Task: estimate the rev-vdW-DF2 result for Mg_Si in free-standing monolayer MoSi₂N₄.
Answer: thermodynamically stable charge state with the Fermi level at mid-gap -1 e

Q: What does r2SCAN+rVV10 on rescaled rev-vdW-DF2 geometries give for a single Sn_Si defect 1.9 Å beneath the Si-terminated TaSi₂(10-12) surface (remark: the same calculation in rev-vdW-DF2 missed its lab check on pure metals)?
A: The E_f(Sn_Si) with μ_Sn from solid α-Sn and μ_Si from solid Si is 1.84 eV and the segregation energy E_seg with respect to the same type of site at a depth of 4.2 Å (negative if this site is favoured) is 0.11 eV.

Task: estimate the ωB97X-D3(BJ) result for gaseous Hf(CH3O)4.
Answer: dipole moment 0.02 D

Task: estimate the HSE06 + one-dimensional multiphonon theory result for Zr-site W (W_Zr) in baddeleyite (zirconium oxide) (spin-polarized, total moment 0 μB at charge state +2 and 1 μB at charge state +1) (remark: other routes probably dominate; such values missed their lab check badly, and real capture can be far faster).
Answer: direct nonradiative multiphonon electron capture cross section at T = 300 K, initial charge state +2 5e-18 cm², direct nonradiative multiphonon electron capture cross section at T = 150 K, initial charge state +2 3.5e-18 cm², direct nonradiative multiphonon electron capture cross section at T = 450 K, initial charge state +2 1.3e-17 cm², C_n (300 K, direct multiphonon capture, defect charge q = +2 before capture) 3.4e-11 cm³/s and E_σ for electron capture near 300 K, initial charge state q = +2 0.04 eV

Q: What does ωB97M-V//ωB97X-D3(BJ) give for the gas-phase dissociation CF3CO⁺ → CF3⁺ + CO (parent molecule: trifluoroacetyl radical) (remark: not checked against measurements)?
A: The energy of dissociation at 0 K is 0.64 eV.

Task: estimate the transition-state theory on ωB97M-V//r2SCAN+rVV10 with a CCSD(T) cluster correction result for the reaction O-SiMe2(NMe2)* + NH2 → O-SiMe(NMe2)(CH2)* + NH3 (hydrogen abstraction by a radical; following O-H* + SiMe2(NMe2)2 → O-SiMe2(NMe2)* + HNMe2; the grafted Si is bonded to one O of the surface) on α-cristobalite SiO₂(101) surface with a single-silanol density of 4.9 nm⁻² (surface supercell of 1.63 nm²) (remark: not checked against measurements; depends on whether the radical takes a hydrogen bond).
Answer: log10 r (r in s⁻¹ per free site), from the gas phase at 1 Torr and 100 °C -2.0, log10 r (r in s⁻¹ per free site), from the gas phase at 1 Torr and 200 °C -0.9, log10 r (r in s⁻¹ per free site), from the gas phase at 1 Torr and 300 °C -0.1, log10 r (r in s⁻¹ per free site), from the gas phase at 1 Torr and 400 °C 0.5, log10(k/s⁻¹) from the adsorbed state at 100 °C 4.9 and log10(k/s⁻¹) from the adsorbed state at 200 °C 6.4

Q: What does rev-vdW-DF2 give for an adlayer of Me-amd on Si-terminated NiSi2(111) (1.54 nm² cell, Me-amd: N,N'-dimethylacetamidinate) (remark: not checked against measurements)?
A: The average formation energy per adsorbate at a coverage of 0.7 nm⁻², relative to gas-phase CH₄, NH₃ and H₂ is 3.03 eV, the average formation energy per adsorbate at a coverage of 1.3 nm⁻², relative to gas-phase CH₄, NH₃ and H₂ is 3.09 eV, the average formation energy per adsorbate at a coverage of 2.0 nm⁻², relative to gas-phase CH₄, NH₃ and H₂ is 3.18 eV, the average formation energy per adsorbate at a coverage of 2.6 nm⁻², relative to gas-phase CH₄, NH₃ and H₂ is 3.30 eV, the average formation energy per adsorbate at a coverage of 3.3 nm⁻², relative to gas-phase CH₄, NH₃ and H₂ is 3.49 eV and the average formation energy per adsorbate at a coverage of 3.9 nm⁻², relative to gas-phase CH₄, NH₃ and H₂ is 3.71 eV.

Q: What does DFT (r2SCAN) give for tetragonal (P42/nmc) HfO2 with Mg on 3.12% of the cation sites and compensating vacancies on 1.56% of the O sites (clamped to the polar phase's (111) plane at 0% biaxial strain, in its own lowest orientation, one quasi-random Hf31MgO63 cell) (remark: not checked against measurements; the tetragonal cell is distorted, and is tetragonal only on average)?
A: The ε_∞ (mean) is 4.64.

Q: What does DFT (PBEsol) give for the band of the O-H stretch of weakly hydrogen-bonded OH bonded to two Al (mixed with the O-H stretch of hydrogen-bonded OH bonded to two Al; one mode per cell) at the reacting site after the step O-H* + SiMe3Cl → O-SiMe3* + HCl on hydroxylated α-Al2O3(0001), with 15.3 bridging OH per nm² (1.4 nm² cell) (remark: such values missed their lab check in r2SCAN+rVV10; the product may have lower forms)?
A: The ν̃_harm is 3703 1/cm.

Q: What does ωB97X-D3(BJ) give for gaseous Mn(CO)2 (name: dicarbonylmanganese)?
A: The manganese–carbon distance (centre to ligand) is 1.871 Å and the angle subtended at Mn by two C atoms is 180 deg.

Q: What does PBE0-D3(BJ)/SMD//B3LYP-D4 give for the Al-As hydrolysis step in acidic wet etching of AlAs (modeled by the AlCl₂(H₂O)-AsH₂ cluster) with aqueous H₃O⁺ (hydrolysis in 1 M etchant with 3 extra explicit solvent waters) (remark: this method missed its lab check; in ωB97M-V/SMD it lies below a neighboring minimum, so is no barrier from that side; includes the metal's uptake of water; the metal may hold too few waters)?
A: The ΔG(isolated reactants → transition state 2) for cleavage of the Al–As bond at 25 °C is -47.2 kJ/mol.

Q: What does PBE0-D3(BJ) give for the gas-phase reaction Ru(thd)2(CO)2 + H2 → RuH(thd)(CO)2 + Hthd (thd: 2,2,6,6-tetramethyl-3,5-heptanedionato)?
A: The imaginary frequency of the transition state (absolute value) is 252 1/cm, the H-H distance of the breaking bond at the TS is 0.771 Å, the r‡(Ru···O), breaking is 2.775 Å, the interatomic distance between oxygen and hydrogen in the transition state, for the bond that forms is 1.788 Å and the interatomic distance between ruthenium and hydrogen in the transition state, for the bond that forms is 2.237 Å.

Q: What does rev-vdW-DF2 on r2SCAN+rVV10 geometries give for a single H atom on freestanding graphene with one N-substituted nanopore (six-carbon ring removed, all 6 rim C atoms replaced) (atom at the site where it lands) (remark: the spin state depends on the k-mesh)?
A: The net spin magnetic moment μ_s is 0.00 Bohr magnetons.

Task: estimate the ωB97M-V//r2SCAN+rVV10 result for CH₂F₂ on clean anatase TiO₂(101) (molecularly adsorbed at 0.86 per nm²) (remark: not checked against measurements).
Answer: adsorption energy (negative if bound) -0.58 eV

Q: What does r2SCAN+rVV10 with spin–orbit coupling give for substitutional Mn on the W site in freestanding 2H-WSe₂ monolayer (remark: such values missed their lab check)?
A: The ε(1+/0) − E_v is 0.12 eV, the E_c − ε(1+/0) is 1.30 eV, the (+1/0) charge transition level relative to the vacuum level is -4.97 eV, the ε(0/1-) − E_v is 0.98 eV, the E_c − ε(0/1-) is 0.43 eV and the (0/-1) charge transition level relative to the vacuum level is -4.11 eV.

Task: estimate the LC-ωPBE-D3(BJ)/SMD//B3LYP-D4 result for the aqueous reaction between the OH⁻ anion and Si(CH₂SiH₃)₂F-CH₂SiH₃ (a cluster analogue of SiC or SiCO) that breaks the Si–C linkage (3 additional explicit water molecules, 1 M etchant, associative mechanism) (remark: this method missed its lab check).
Answer: free energy of the pre-reaction complex with respect to the isolated reactants at 25 °C 35.3 kJ/mol, Gibbs free energy of the first transition state (Si-O bond formation) relative to the separated reactants at 25 °C 56.2 kJ/mol, free energy ΔG of the reaction intermediate referenced to infinitely separated reactants (adduct, 25 °C) 19.5 kJ/mol, G(TS2) − ΣG(isolated reactants) for Si–C bond breaking with H transfer at 25 °C 119.8 kJ/mol and relative Gibbs energy of the post-reaction complex (25 °C, separated reactants as zero) -79.7 kJ/mol